Computed values

Formula, Symmetry, Method, Result
Hf₂ZrCo₃, No. 65, r²SCAN, ΔEf -0.38 eV/atom
Ba6BiAs2Cl3, C2/m, r2SCAN+rVV10, electron occupation of the 4s subshell per arsenic atom 1.8; mean energy of the filled arsenic 4s states measured from the valence band edge -8.86 eV; electron occupation of the 4p subshell per arsenic atom 5.0; mean energy of the filled arsenic 4p states measured from the valence band edge -0.94 eV; electron occupation of the 3p subshell per chlorine atom 5.8; mean energy of the filled chlorine 3p states measured from the valence band edge -5.13 eV
Ca₃RhAg, No. 69, r²SCAN, intensity reflection coefficient at 450 nm 50 %; intensity reflection coefficient at 550 nm 56 %; intensity reflection coefficient at 633 nm 59 %; intensity reflection coefficient at 650 nm 60 %
Ca₂ZnBi₂, No. 14, HSE, calculated band gap 0.61 eV
perovskite YTiO₃, No. 62, r2SCAN+U, mean Bader charge on yttrium atoms 2.22 e; mean Bader charge on titanium atoms 2.03 e; mean Bader charge on oxygen atoms -1.42 e
V₆Zn₇, No. 166, r²SCAN, V 3d partial density of states at the Fermi level per eV per V atom 0.90; Zn 3d partial density of states at the Fermi level per eV per Zn atom 0.012
MnCrBr6, C2/m, r2SCAN+U+rVV10, intraband plasma frequency 1.42 eV; root-mean-square Fermi velocity 1.95 ×10⁵ m/s; product of electrical resistivity ρ and carrier mean free path λ 56.1 ×10⁻¹⁶ Ω m²; plasma frequency along the direction where it is lowest 0.91 eV; ħω_p (max) 2.05 eV; product of bulk resistivity and mean free path (ρ0λ) along the optimal axis 33.9 ×10⁻¹⁶ Ω m²
CaO₂ (calcium dioxide), No. 15, r²SCAN, energy separation between the two highest valence bands 0.14 eV